With RPBE ΔSCF on r²SCAN+rVV10 geometries, we obtain for a Pt atom (bonded to 8 C) of intact adsorbed Pt(MeCp)Me3 on Ir(111), with a quarter layer of O in fcc hollows (2×2) (coverage 0.98 per nm²) (remark: not checked against measurements; less sure for a transition metal in a compound) a core-level Pt 4f7/2 binding-energy shift (relative to Pt bonded to 8 C in gaseous Pt(MeCp)Me3, after adding the adsorbate-free surface's work function) of -0.04 eV.